ZrHfC [Pmn2_1], substitutional W impurity at the Hf site, sublattice concentration 1/8
functional: DFT-PBE
remark: doubtful: it includes the strain energy of another functional's geometry
substitution energy: 0.74 eV

NiTiSi4 (11-20) [R-3m], 3.6 Å thick layer
functional: DFT-PBEsol
surface energy: 1.65 J/m²